Simulation summary

With r2SCAN, we obtain for K2BeO2 (space group P2_1/c) a net magnetic moment of 0.00 μB/atom.